Simulation summary

r2SCAN meta-GGA gives the nitrogen-on-oxygen substitutional defect in amorphous indium-gallium-zinc oxide (In:Ga:Zn molar ratio of 1:1:4) (at the oxygen site bound to gallium at 1.85 and 1.85 Å and to zinc at 1.92 Å before defect formation) (remark: a learned potential made the glass; not checked against measurements, and a related check on crystals missed; one site in one model) a reaction energy of filling the O vacancy (negative if favourable) (from ½N2, charge 0 when empty and -1 when filled, Fermi level at the conduction band minimum) of -0.31 eV and a reaction energy of filling the O vacancy (negative if favourable) (from ½N2, charge +2 when empty and -1 when filled, Fermi level at the conduction band minimum) of -0.22 eV.